Simulation summary

Formula & Case & Method & Remark & Bader atomic charge on the reacting Si centre at the saddle point [e] \\
\hline
α-cristobalite SiO₂(101) surface with 4.9 single silanol groups/nm² & reaction O-SiH3* + AcOH → O-SiH2(OAc)* + H2 (co-reactant's ligand exchange; following O-H* + SiH3(NiPr2) → O-SiH3* + HNiPr2; the grafted Si is bonded to one O of the surface), 1.63 nm² cell & r²SCAN+rVV10 & charges from the smooth valence density & 2.85 \\